We ran PET-OMat-S (machine-learned potential) on the point defect Ag$_{\mathrm{Ti}}$ in ordered TiTa$_{0.5}$Nb$_{0.5}$Co$_{6}$ in No. 123 (on 1 of 4 sublattice sites) and found that its substitution energy E$_{sub}$ is 3.52 eV.

We ran rev-vdW-DF2 on the point defect Hf$_{\mathrm{Sn}}$ in romarchite (SnO) (on 1 of 16 sublattice sites) and found that its DOS within ~0.4 eV of E$_{F}$ is 0.117 states/eV per atom.

We ran HSE06 on the (100) surface of Hg3ZnTe4 in I-42m (16.0 Å film) (remark: doubtful: it includes the strain energy of another functional's geometry) and found that its surface energy is 0.36 J/m2.

When the point defect V$_{\mathrm{Ag}}^{×}$ (site 3 of 4) in AlAg$_{7}$ in No. 2 (24-site supercell) is calculated with r²SCAN, the average nearest-neighbor outward relaxation at the defect site is -0.034 Å and the max. displacement of host atoms is 0.088 Å.